1. thermal atomic layer deposition of molybdenum on the Mo(110) surface using sequential pulses of Mo(EtCp)2H2 and O₂, doses: 10 Pa for 2 s then 100 Pa for 10 s, with 5 s purges: a mean-field microkinetic model on RPBE//rev-vdW-DF2 (worse than guessing on published processes) (remark: this model missed its lab check; the precursor already loosens a ligand as it lands; the model has no sink for the precursor's carbon, so any that stays limits growth; no sign that the precursor is stable; saturation is unsure, as dense layers rebuild the surface) upper temperature limit of the ALD window (scanned from 50 to 400 °C) 225 °C
2. ABC-type thermal Rh ALD on Rh(111) (A: Rh(acac)(CO)₂, B: O₂, C: NH₃), doses: 10 Pa for 2 s then 100 Pa for 10 s then 100 Pa for 10 s, with 5 s purges, acac: acetylacetonate: a mean-field microkinetic model on RPBE//rev-vdW-DF2 (worse than guessing on published processes) (remark: this model missed its lab check; depends on steps whose barriers are unknown; the model has no sink for the precursor's carbon, so any that stays limits growth; no sign that the precursor is stable; near this end, the outcome rests on a by-product's vapour pressure, which is very unsure) upper temperature limit of the ALD window (scanned from 50 to 400 °C) 400 °C
3. thermal ALD of RhAl on Al/Rh-terminated RhAl(110) from Rh(CH2CHCH2)(CO)2, then AlI3, then H2, doses: 10 Pa for 2 s then 100 Pa for 10 s then 100 Pa for 10 s, with 5 s purges: a mean-field microkinetic model on optB88-vdW//rev-vdW-DF2 (worse than guessing on published processes) (remark: this model missed its lab check; the model has no sink for the precursor's carbon, so any that stays limits growth; no sign that the precursor is stable) upper temperature limit of the ALD window (scanned from 50 to 400 °C) 400 °C
4. thermal atomic layer deposition of Ru on Ru(0001) using Ru₃(CO)₁₂, O₂ and NH₃, pulsed in that order, doses: 10 Pa for 2 s then 100 Pa for 10 s then 100 Pa for 10 s, with 5 s purges: a mean-field microkinetic model on optB88-vdW//rev-vdW-DF2 (worse than guessing on published processes) (remark: this model missed its lab check; the model has no sink for the precursor's carbon, so any that stays limits growth; no sign that the precursor is stable) upper temperature limit of the ALD window (scanned from 50 to 400 °C) 75 °C
5. thermal ALD of Ir on Ir(211) from Ir(acetylacetonate)(CO)₂, followed by H₂O, doses: 10 Pa for 2 s then 100 Pa for 10 s, with 5 s purges, acac: acetylacetonate: a mean-field microkinetic model on optB88-vdW//rev-vdW-DF2 (worse than guessing on published processes) (remark: this model missed its lab check; every site acts as a step edge in the model; the precursor already loosens a ligand as it lands; the model has no sink for the precursor's carbon, so any that stays limits growth; no sign that the precursor is stable) upper temperature limit of the ALD window (scanned from 50 to 400 °C) 275 °C
6. thermal ALD of RhSi on Si-terminated MnP-type RhSi(011) (axes b < a < c) from Rh(acac)3, then SiH4, then H2, doses: 10 Pa for 2 s then 100 Pa for 10 s then 100 Pa for 10 s, with 5 s purges, acac: acetylacetonate: a mean-field microkinetic model on optB88-vdW//rev-vdW-DF2 (worse than guessing on published processes) (remark: this model missed its lab check; growth from the precursor alone may be false; the model has no sink for the precursor's carbon, so any that stays limits growth; no sign that the precursor is stable) upper temperature limit of the ALD window (scanned from 50 to 400 °C) 400 °C
7. thermal ALD of NbSi2 on Si-terminated NbSi2(10-12) from NbF5, then SiH2Cl2, doses: 10 Pa for 2 s then 100 Pa for 10 s, with 5 s purges: a mean-field microkinetic model on r2SCAN+rVV10//rev-vdW-DF2 (worse than guessing on published processes) (remark: this model missed its lab check; some by-products' volatility is assumed; saturation is unsure, as dense layers rebuild the surface; a dose's limit may be the assumed depth at some temperatures) upper temperature limit of the ALD window (scanned from 50 to 400 °C) 400 °C